First-principles data

With r²SCAN, we obtain for InBi [P4/nmm] (+2.4% biaxial strain in the (110) plane, other dimensions held) (remark: doubtful: the k-mesh, or the interpolation on it, may be too coarse) a DOS within ~0.2 eV of EF of 0.256 states/eV per atom and an avg. Fermi velocity vF of 5.475 10⁵ m/s.

With r²SCAN, we obtain for Zn3Sb2 [P-3m1] a DOS within ~0.2 eV of EF of 0.274 states/eV per atom.

With HISS+SOC, we obtain for CoAgBi6 [R-3] a DOS within ~0.2 eV of EF of 0.492 states/eV per atom.

With HSE06, we obtain for MgZnPt6 [Fm-3m] a DOS within ~0.2 eV of EF of 0.726 states/eV per atom.

With LDA, we obtain for SrMoAsO2 [P4/mmm] a DOS within ~0.2 eV of EF of 0.365 states/eV per atom.

With WC, we obtain for FePd2Ni [P2/m] (at 12 GPa) a DOS within ~0.2 eV of EF of 0.926 states/eV per atom, an avg. Fermi velocity vF of 3.145 10⁵ m/s, a spin polarization near the Fermi level of -69.14 % and a maximum spin magnetic moment on a single atom of 3.012 μ_B.

Calculations on CV2 [P-3m1] (-2% biaxial strain in the (11-20) plane) with HSE06 (remark: doubtful: the average over energy may be far from the value at the Fermi level itself, and can even change the other way) yield a DOS within ~0.2 eV of EF of 0.255 states/eV per atom.

Calculations on NiAg3O6 [Cmmm] with AM05 yield a DOS within ~0.2 eV of EF of 0.748 states/eV per atom.

Calculations on Nb5Sn [Cmmm] with r²SCAN yield a DOS within ~0.2 eV of EF of 0.798 states/eV per atom, a G_VRH of 53.56 GPa, a Young's modulus (Voigt–Reuss–Hill average) of 145.4 GPa, a ν_VRH of 0.357, a speed of sound (longitudinal, polycrystalline) of 5.255 km/s and a transverse acoustic velocity vT in polycrystalline form of 2.479 km/s.

Calculations on HfTaC2 [R-3m] (-3% biaxial strain in the (10-10) plane) with LDA yield a DOS within ~0.2 eV of EF of 0.268 states/eV per atom and an avg. Fermi velocity vF of 7.362 10⁵ m/s.

Calculations on In3S4 [C2/m] with LDA yield a DOS within ~0.2 eV of EF of 0.178 states/eV per atom and an E − E(Fd-3m) of -0.07 meV per atom.

Calculations on VFe2Pd6 [Fmmm] (-2% uniaxial strain along [001]) with r²SCAN (remark: doubtful) yield a DOS within ~0.2 eV of EF of 0.667 states/eV per atom, a spin polarization near the Fermi level of -51.65 %, a maximum spin magnetic moment on a single atom of 3.357 μ_B, a strain energy of 2.086 meV per atom and an axial stress under uniaxial loading (tensile positive) of -2.076 GPa.

With HSE12s, we obtain for WMo7 [Fm-3m] a DOS within ~0.2 eV of EF of 1.080 states/eV per atom.

With vdW-DF, we obtain for LaNiRuGe2 [P4/nmm] a DOS within ~0.2 eV of EF of 0.554 states/eV per atom.

Calculations on VNi2Te6 [C2/m] (at 6 GPa) with rVV10 yield a DOS within ~0.2 eV of EF of 0.684 states/eV per atom, a spin polarization near the Fermi level of 20.43 % and a maximum spin magnetic moment on a single atom of 1.450 μ_B.

With LDA, we obtain for D022 NbAl3 [I4/mmm] (+0.75% shear strain between [100] and [001]) a DOS within ~0.2 eV of EF of 0.160 states/eV per atom, an avg. Fermi velocity vF of 2.949 10⁵ m/s, a strain energy of 0.302 meV per atom and a τ_shear of 0.845 GPa.

Calculations on Sc5Zn4Al [P4/mmm] with HSE12s yield a DOS within ~0.2 eV of EF of 0.531 states/eV per atom.

With HSE06, we obtain for Ni3Al [I4/mmm] a DOS within ~0.2 eV of EF of 0.457 states/eV per atom, an avg. Fermi velocity vF of 4.495 10⁵ m/s, a G_VRH of 67.93 GPa, a Young's modulus (Voigt–Reuss–Hill average) of 182.4 GPa, an E − E(Pm-3m) of 124.3 meV per atom and a ν_VRH of 0.343. Measurements on Ni3Al (L1_2, Pm-3m) find a Young's modulus of 200 GPa (298 K). Measurements on Ni3Al (Pm-3m) find a Poisson's ratio of 0.305 (polycrystal, 298 K). Measurements on Ni3Al (γ', Pm-3m) find a shear modulus of 77 GPa (polycrystalline average).

With r²SCAN, we obtain for WTa2Si2C5 [R3m] a DOS within ~0.2 eV of EF of 0.362 states/eV per atom.

Calculations on NdAuIn3 [I4mm] with PBEsol yield a DOS within ~0.2 eV of EF of 1.258 states/eV per atom, a spin polarization near the Fermi level of 74.16 % and a maximum spin magnetic moment on a single atom of 3.236 μ_B.

Calculations on Hg3SnSeTe3 [R3m] with LDA yield a DOS within ~0.2 eV of EF of 0.337 states/eV per atom.

Calculations on HfPd [P4/nmm] (+3% biaxial strain in the (110) plane, other dimensions held) with v2-sregTM yield a DOS within ~0.2 eV of EF of 0.925 states/eV per atom and an avg. Fermi velocity vF of 2.288 10⁵ m/s.

Calculations on WMoRu5Ag [Amm2] (+2.4% biaxial strain in the (001) plane, other dimensions held) with PBEsol (remark: doubtful: the average over energy may be far from the value at the Fermi level itself, and can even change the other way) yield a DOS within ~0.2 eV of EF of 0.841 states/eV per atom.

With rMS-RPBEl, we obtain for ZrNiGe4 [P4/mmm] (-1% biaxial strain in the (001) plane) a DOS within ~0.2 eV of EF of 0.420 states/eV per atom.